Calculated properties

Crystal  System  Functional  Remark  Smallest-magnitude principal value of the ¹⁷O hyperfine tensor [MHz]  ¹⁷O A-tensor eigenvalue of intermediate magnitude [MHz]  Largest-magnitude principal value of the ¹⁷O hyperfine tensor [MHz]  Core contribution to the ¹⁷O Fermi contact term [MHz]
baddeleyite-type HfO2  Sn-for-Hf substitution next to the H interstitial, charge 0, spin 1/2, about C1 symmetry, nucleus: O with 2 Hf at 2.02 to 2.10 Å and 1 Sn at 2.05 Å, 2.05 Å from the atom with the most spin  hybrid DFT (HSE06)  this charge is never the stable one  -59.9  -60.1  -92.3  7.91
alpha-quartz SiO2  Zr-for-Si substitution, charge -1, spin 1/2, about C2 symmetry, nucleus: O with 2 Si at 1.61 to 1.63 Å, 3.42 Å from the atom with the most spin, mean of 2 alike  hybrid DFT (HSE06)  a lower, rearranged state exists  -5.09  -5.11  -6.49  0.11
alpha-Al2O3  Cl-for-O substitution next to an O vacancy, charge 0, spin 1/2, about C1 symmetry, nucleus: O with 4 Al at 1.82 to 2.04 Å, 3.31 Å from the atom with the most spin  hybrid DFT (HSE06)  -  -43.6  -43.8  -59.1  3.22